Ga0.75Sc0.25N:Lu (2.08 cat%), layered hexagonal structure with the layers fixed flat (zero stress, one Ga35Sc12LuN48 special quasirandom structure (SQS)) was studied in HSE06 on r2SCAN+rVV10 geometries (remark: this method missed its lab check), where its calculated bandgap energy (counting any defect levels) equals 2.73 eV.
tetragonal (P42/nmc) Hf0.5Zr0.5O2 with Mg on 3.12% of the cation sites and compensating vacancies on 1.56% of the O sites (clamped to the polar phase's (001) plane at -3% biaxial strain, in its own lowest orientation, one quasi-random Zr16Hf15MgO63 cell) was studied in PBEsol (remark: not checked against measurements), where its calculated bandgap energy (counting any defect levels) equals 4.02 eV.
Within r2SCAN+rVV10, wurtzite Ga0.75Sc0.25N alloyed with Al at 33.3% of the cation sites (zero stress, one Ga20Al16Sc12N48 special quasirandom structure (SQS)) (remark: the same calculation in HSE06 missed its lab check) is found to have a calculated bandgap energy (counting any defect levels) of 3.49 eV.
Within HSE06 on r2SCAN+rVV10 geometries, m-HfO2 (space group P21/c) with substitutional Al at 12.5% of cation sites and F at 6.25% of anion sites (zero stress, one Hf28Al4O60F4 special quasirandom structure (SQS)) (remark: not checked against measurements) is found to have a calculated bandgap energy (counting any defect levels) of 5.89 eV.
Within HSE06 on r2SCAN+rVV10 geometries, a 3-layer stack of H-MoTe2 in AbA BcB CbC stacking (sites lettered from the bottom, anions in capitals) (remark: not checked against measurements) is found to have a calculated bandgap energy of 1.39 eV.
orthorhombic ZrO2 (space group Pbca, antipolar) (film constrained in plane to the (111) net of the polar phase, biaxially strained by 0%, in its own energetically favored orientation) was studied in r2SCAN+rVV10 (remark: not checked against measurements), where its calculated bandgap energy equals 4.35 eV.
wurtzite GaN with Gd on 8.33% of the cation sites ((0001) film at 0% biaxial strain, one quasi-random Ga44Gd4N48 cell, uniform polarization reversal through the layered hexagonal structure) was studied in HSE06 on r2SCAN+rVV10 geometries (remark: 4f levels left out), where its calculated bandgap energy (at the transition state) equals 3.05 eV.
monoclinic P21/c Hf0.5Zr0.5O2 with 12.5% cation-site Lu doping and 3.12% of O sites vacant for charge compensation (zero stress, one Hf14Zr14Lu4O62 special quasirandom structure (SQS)) was studied in HSE06 on r2SCAN+rVV10 geometries (remark: not checked against measurements), where its calculated bandgap energy (counting any defect levels) equals 5.11 eV.